Calculated properties

Calculations on the (100) surface of Ba5O4 (I4/m) (8.7 Å film) with r²SCAN yield a surface energy per unit area of 0.36 J m-2.